DFT results

r2SCAN meta-GGA predicts that Ti5MnIr6 (Immm, No. 71) has a Ti 3d orbital occupancy per atom of 2.8, an occupied Ti 3d band centre relative to E_F of -3.09 eV, a Mn 3d orbital occupancy per atom of 5.5, an occupied Mn 3d band centre relative to E_F of -3.14 eV, an Ir 5d orbital occupancy per atom of 8.0 and an occupied Ir 5d band centre relative to E_F of -3.67 eV. r2SCAN meta-GGA predicts that TiVCoAl (F-43m, No. 216) has a C11 of 272 GPa, a C12 of 95.2 GPa and a C44 of 116 GPa.